{"formula": "Cu2O(100) with 5.6 bridging OH/nm² (model of native copper oxide)", "case": "reaction O-H* + Ru(tmm)(CO)3 → O-Ru(CO)3(tmm·H)* (Ru(tmm)(CO)3 = tricarbonyl(trimethylenemethane)ruthenium) at a full inhibitor layer of butanethiol (bound by BuSH + OH* → C4H9S* + H2O; 5.6 per nm²), less one molecule per cell,, 1.43 nm² cell", "xc": "HSE06-D3(BJ)//r²SCAN+rVV10", "remark": "not checked against measurements; from a constrained structure, not a true saddle", "transition-state energy referenced to the reactants at infinite separation [eV]": 4.33, "activation energy from the adsorbed state [eV]": 4.86, "ΔE_TS, inhibited minus uninhibited surface, each at its best site [eV]": 4.02}